{"formula": "Ca5Pb3", "sg": "P63/mcm", "case": "In substituting for Pb, 1 in 12", "xc": "PBEsol", "DOS within ~0.4 eV of EF [states/eV per atom]": 0.674}
{"formula": "Mg3Au2In", "sg": "Pmc2_1", "xc": "v2-sregTM", "DOS within ~0.4 eV of EF [states/eV per atom]": 0.297}
{"formula": "As3Se4", "sg": "C2/m", "xc": "r2SCAN+D3(BJ)-ATM", "DOS within ~0.4 eV of EF [states/eV per atom]": 0.177}
{"formula": "Ta3Fe3Co5Sn", "sg": "Cm", "xc": "MS-PBEl", "DOS within ~0.4 eV of EF [states/eV per atom]": 0.849, "spin polarization ratio near the Fermi energy [%]": -27.31, "largest local spin magnetic moment μ_spin [μB]": 2.108}